First-principles data

We ran rVV10 on ZrS2 (P63mc) (+3% uniaxial strain along [11-20]) and found that its lowest ω_opt(Γ) (< 0 if imaginary) is 21.87 1/cm.